| formula | space group | theory | remark | enthalpy of mixing ΔH_mix from the C2/c end members SrAlNbO5 and BaAlNbO5 [meV atom⁻¹] |
|---|---|---|---|---|
| BaSrAl2Nb2O10 | #5 | vdW-DF3-opt2 | doubtful: it includes the strain energy of another functional's geometry | -0.997 |